First-principles data

PBE0-D3(BJ) on r2SCAN+rVV10 geometries run on InGaZnO₄ (amorphous), reaction Ga-O + NH3 → Ga-NH2 + H-O of one molecule with one Ga-O bond, at one 1.84 Å bond picked as typical, with the attacked Ga bonded to 4 O, and the leaving O to 2 Ga and 1 Zn at angles of 115° and 122° to the bond (remark: a learned potential made the glass; the attacked bond doesn't fully break) finished: calculated E_g (Γ point, TS) = 3.37 eV, calculated cell bandgap at the Γ point after the reaction = 3.43 eV
DD-PBE0 on HSE06 geometries run on orthorhombic HfO₂ in Pca2₁, Sr_{Hf}-Ta_{Hf} pair, charge -2, spin 1/2, about C1 symmetry, nucleus: Sr with 8 O at 2.27 to 3.05 Å, part of the defect, 3.7 Å from the atom with the most spin (remark: the electron may be partly the host's own; the isotropic part lacks core polarization) finished: ⁸⁷Sr Fermi contact constant a = -0.11 MHz, axial part (A∥ − A_iso)/2 of the ⁸⁷Sr hyperfine interaction = -0.09 MHz
ωB97X-D3(BJ) run on entrance-channel complex of the gas-phase Sc(CH₃O)Cl₂ + CH₃OH → Sc(CH₃O)₂Cl + HCl protolysis, singlet finished: distance between the Sc and Cl atoms whose bond is broken in the reaction = 2.34 Å, Mayer bond order of the reaction's scissile Sc–Cl bond = 0.93, distance between the H and O atoms whose bond is broken in the reaction = 0.97 Å, Mayer bond order of the reaction's scissile H–O bond = 0.94, r(Sc–O) for the bond made in the reaction = 2.18 Å, Sc-O MBO (bond formed on reaction) = 0.31
PBEsol on HSE06 geometries run on wurtzite GaN, Fe_{Ga}-Fᵢ pair, charge -1, spin 5/2, about Cs symmetry, nucleus: Ga with 4 N at 1.91 to 1.95 Å, 3.2 Å from the atom with the most spin, mean of 2 alike (remark: the isotropic part lacks core polarization) finished: Fermi contact term for ⁶⁹Ga = 7.03 MHz, anisotropic part (A∥ − a_iso)/2 of the ⁶⁹Ga hyperfine interaction = 0.97 MHz